Calculated properties

Within DFT (r2SCAN), BiVO4 (space group No. 60) is found to have a ρ of 6.74 g/cm3, an E_compound − E_competing phases of 8 meV per atom and an E_coh of 5.16 eV atom⁻¹. In the lab, it shows a density of 6.57 g/cm³ (pucherite, calculated from X-ray cell).

Within r2SCAN+rVV10, Ba2Zn4Mn2As2Te5(109) surface (space group No. 119) (remark: may be polar) is found to have a surface energy of 0.71 J m⁻².